Computed values

SiO2 on Si(110), Si dangling bond (backed by three Si, a centre of the Pb family) near the interface, 0.7 Å into the Si from interface 2, total charge 0, reaction: Si• + H2 → Si-H + H / r2SCAN+rVV10 (remark: one path at one site in one model; the released atom ends up bonded, not free; the same calculation in HSE06 missed its lab check) / activation energy of the forward reaction 1.00 eV / activation energy for the reverse reaction, E_a,r 0.65 eV / total-energy change from initial to final state 0.35 eV
a Si dangling bond (backed by three Si) near the interface of HfSiO4 on Si(001), 0.5 Å into the Si from interface 2, the lower (001) face of Si against HfSiO4, total charge 0, reaction: Si• + H2 → Si-H + H / LC-ωPBE (remark: one path at one site in one model; the released atom ends up bonded, not free; an end point may not be fully relaxed; more than one step, with one saddle converged; the same calculation in HSE06 missed its lab check) / activation energy of the forward reaction 1.04 eV
a Ge dangling bond (backed by three Ge) near the interface of GeO2 on Ge(001), 1.5 Å into the Ge from interface 2, total charge 0, reaction: Ge• + HF → Ge-F + H / HISS (remark: one path at one site in one model; the released atom ends up bonded, not free; more than one step, with one saddle converged; the reactants have a lower arrangement; not checked against measurements) / activation energy of the forward reaction 1.21 eV
near-interface V_O for SiO2 on the polar c-plane faces of 4H-SiC, 3.5 Å into the amorphous SiO2 from interface 1, the Si face, (0001), of 4H-SiC against SiO2, total charge 0, reaction: Si-Si + H2 → Si-H + H-Si / hybrid DFT (HSE06) (remark: one path at one site in one model; not checked against measurements) / activation energy of the forward reaction 1.91 eV / activation energy for the reverse reaction, E_a,r 3.05 eV / total-energy change from initial to final state -1.14 eV